HfTiNiSi2 (Pmc21) | SCAN | density of states N(E) averaged over approximately EF ± 0.4 eV 0.463 states/eV per atom
(001)-oriented CuPtZn₃ surface (#15), thickness t = 8.7 Å | optPBE-vdW (remark: doubtful: it includes the strain energy of another functional's geometry) | surface energy σ 0.9 J/m^2
Cd₈S₁₃SeZn₆ (#5) | HSE06 | theoretical widest gap in the density of states around EF 2.296 eV | theoretical E_gap (HOMO-LUMO) 2.296 eV
Ni3PdCu8Si4 (Immm) | r2SCAN | average bond length from Pd to its 12 closest atoms 2.592 Å
HS₂Ta (#160), selenium atom occupying a sulfur lattice site (site 1 of 2), 1 out of 14 | HSE06+D3(BJ) (remark: doubtful: it includes the strain energy of another functional's geometry) | substitutional energy 0.4 eV
Pt₂SrZn₃ (#191), neutral interstitial strontium, 36 atoms per supercell | r2SCAN+D3(BJ) | density of states N(E) averaged over approximately EF ± 0.4 eV 0.387 states/eV per atom
Ca₃Pd₄Zr (#123) | HISS | density of states N(E) averaged over approximately EF ± 0.4 eV 0.374 states/eV per atom
Cu₂In₂MgS₅ (#8) | r2SCAN | minimum atomic pair distance r_min 2.298 Å
Al₃Fe₂Si (#227), antimony atom occupying an iron lattice site, 1 out of 8 | r2SCAN | a-axis lattice constant 10.88 Å | average distance from the dopant site to its 12 nearest neighbors 2.715 Å | change in cell volume per atom 6.153 %
O₃Se₈Te (#5) | rev-vdW-DF2 | median photon energy hν for optical transitions 2.805 eV
ZrIn2, (001) film, about 14 Å thick, with Al for the outermost In | HSE06 | theoretical VBM–CBM gap 0.0 eV
(001)-oriented In₂LaRh surface (#63), thickness t = 15.8 Å | r2SCAN+SOC (remark: doubtful: it includes the strain energy of another functional's geometry) | surface energy σ 1.2 J/m^2
HfPtS3Se, P substituting for Se in a sheet, 16.7% P | HSE06 (remark: doubtful) | valence band maximum below the vacuum level 6.7 eV
Be8HfZr3 (Fmmm) | HSE06 | formation energy -0.2 eV atom⁻¹
MgH6Cu3O6Cl2 (P-3m1), F substituting for O, 1 in 18 | N12 (remark: doubtful) | theoretical widest gap in the density of states around EF 1.920 eV
Hf3PtS4Te4 (P2/m), sheet, 2 layers | rev-vdW-DF2 | E_vac − EF 5.1 eV
PtBr2I2 (P-1) | LDA | theoretical widest gap in the density of states around EF 0.559 eV | theoretical E_gap (HOMO-LUMO) 0.559 eV
(110)-oriented Ru₃Ti₂Y surface (#123), thickness t = 8.8 Å | BLYP (remark: doubtful) | density of states N(E) averaged over approximately EF ± 0.2 eV 0.902 states/eV per atom
Ca₅GePd₂ (#69), neutral antisite calcium on the palladium sublattice (site 2 of 2), 32 atoms per supercell | PBEsol | density of states N(E) averaged over approximately EF ± 0.4 eV 0.604 states/eV per atom
(110)-oriented NbTi surface (#123), thickness t = 12.1 Å | HSE12 | density of states N(E) averaged over approximately EF ± 0.2 eV 0.944 states/eV per atom
Ba3Sr3La2In8 (I4/mmm) | WC (remark: doubtful: it includes the strain energy of another functional's geometry) | alloy formation enthalpy from the P4/mmm parent compounds Sr₃LaIn₄ and Ba₃LaIn₄ -0.583 meV/atom
L12 Pd₃Ti, lithium atom occupying a palladium lattice site, 1 out of 24 | r2SCAN+SOC | density of states N(E) averaged over approximately EF ± 0.4 eV 0.924 states/eV per atom
cadmium diiodide (#166), atomically thin sheet, thickness of 2 layers | rVV10 | hole conductivity effective mass (directional harmonic mean) 0.635 m_e
H₃ILiN (#4), neutral vacancy on the hydrogen sublattice (site 3 of 3), 24 atoms per supercell | r2SCAN+D3(BJ)-ATM (remark: doubtful: differences from other cells or methods may come from unequal k-meshes, smearings or other settings) | max. atomic spin moment ms 0.314 μB
Na4NpO5 (I4/m), N substituting for O (6-fold site), 1 in 15 | r2SCAN | net spin magnetization integrated over the cell 2.001 μB | max. atomic spin moment ms 1.256 μB
LiFeSiO4 (Pc), neutral O vacancy (site 2 of 4), 28-atom cell, from the pure elements | r2SCAN | defect formation enthalpy ΔHf 5.4 eV
YNiP (P63/mmc), neutral Ni-on-Y antisite (site 1 of 2), 36-atom cell, from the pure elements | r2SCAN | defect formation enthalpy ΔHf 4.3 eV
(001)-oriented La₂Mg₂NSb₂ surface (#139), thickness t = 8.0 Å | vdW-DF3-opt2 (remark: doubtful: it includes the strain energy of another functional's geometry) | surface energy σ 0.6 J/m^2
CoNbP (#189) | PBEsol | incompressibility 252 GPa
V5Cr (P63/mmc), (10-10) surface, 4.3 Å film | HSE06 | density of states N(E) averaged over approximately EF ± 0.2 eV 0.876 states/eV per atom
CoNi₅ (#123) | PET-OMat-S (machine-learned potential) | G_VRH 95.17 GPa | aggregate Young's modulus Y (VRH) 246.5 GPa | elastic modulus C11 361.1 GPa | elastic modulus C12 84.66 GPa | elastic modulus C13 158.6 GPa | elastic modulus C33 279.4 GPa
alpha-CuH₄O₄P₂ | PBEsol+DMFT | long-time d-shell moment in the paramagnet (maximum over sites) 0.927 μB | largest instantaneous d-shell magnetic moment 0.970 μB